## the gas-phase dissociative ionization e⁻ + Ti(vinyl)Cl3 → Ti(vinyl)Cl2⁺ + Cl + 2 e⁻
PBE0-D3(BJ)//ωB97X-D3(BJ) results
remark: not checked against measurements
0 K thermochemical limit for the reaction: 11.83 eV